Simulation summary

r2SCAN run on RhPt2Ge (#69) finished: mean Pt Bader volume = 16.8 Å³, mean Rh Bader volume = 14.3 Å³, mean Ge Bader volume = 11.2 Å³
r²SCAN+U run on RbBiMnF6 (P312) finished: magnetization = 0.33 T
r2SCAN run on Al3PtLu3Si2 (#189) finished: ε1 at 633 nm = 13, imaginary part of the dielectric function at 633 nm = 23
r2SCAN run on full-Heusler SnHgBa2 finished: effective mass of electrons = 0.15 m_0